HSE06 ΔSCF on r2SCAN+rVV10 geometries predicts that a surface Zn atom (bonded to 3 O, and to O of the adsorbate; 1.3 Å below the adsorbate-free surface's top heavy atom) beside the adsorbed product of the step O-ZnEt* + OH → O-Zn(OH)* + Et (earlier: ZnEt2 binds at O-H and loses Et as C2H6) on ZnO(0001) (wurtzite, hydroxylated, 5.6 bridging OH/nm²) (coverage 0.92 per nm²) (remark: its lab check passed, but had no case like this; the slab has an unscreened polarization field; the slab's own field lowers the top's lines by roughly 0.2 eV against the substrate's; the product may have lower forms) has a ΔE<sub>B</sub>(Zn 2p3/2) relative to the substrate line of 0.46 eV.